| Crystal | Symmetry | Functional | Energy relative to the composition-weighted average of InGa₂Al₃N₆ and ScGa₂Al₃N₆ in their Cm forms [meV/atom] |
|---|---|---|---|
| triclinic Al₆Ga₄InScN₁₂ | P1 | r2SCAN meta-GGA | -1.995 |